First-principles data

r²SCAN predicts that Au$_{2}$Pd$_{3}$Ba (space group P6/mmm, No. 191) has a N(E$_{F}$) including spin-orbit coupling of 0.55 per eV per atom.